Computed values

- Ge2BiSbTe5 (space group Cm): HSE06 volume 32 Å³ per atom
- Ca2O4Ti (space group I4/mmm, no. 139), in the Ca2SiO4 lattice: r²SCAN calculated band gap 2.8 eV
- CdS (cadmium sulfide) (space group P3121, no. 152): HSE06 (remark: doubtful: the result may owe much to the strain of another method's geometry) calculated smallest direct gap 2.063 eV; vs lab value: CdS (P63mc): band gap = 2.42 eV (bulk)
- NbNi6Sn (space group P4/mmm, no. 123): PBEsol lowest optical phonon at the zone centre (negative if imaginary) 122.5 cm⁻¹
- AgGaNi2 (space group I4/mmm, no. 139): HSE03+SOC density of states within about 0.2 eV of the Fermi level 0.269 states/eV per atom, mean Fermi velocity 8.927 10⁵ m/s
- B4HfSc (space group P6/mmm, no. 191), 1:1 superlattice: HSE06 calculated band gap 0.0 eV
- ZnTiN2 (zinc titanium nitride) (space group I-42d, no. 122), [001], [100] shear strain component = +2.25%: r²SCAN mean distance to the nearest neighbour 1.947 Å, shortest distance from Zn to its first shell of neighbours 2.036 Å, longest distance from Zn to its first shell of neighbours 2.047 Å
- C4HfSi2Ta (space group P3m1, no. 156): PBEsol volume 13 Å³ per atom